Simulation summary

r2SCAN run on Mn2HfSr3O9 (space group P-3m1, #164) finished: hole mass (harmonic mean over directions) = 1.299 m_e, largest spin moment on one atom = 2.731 μB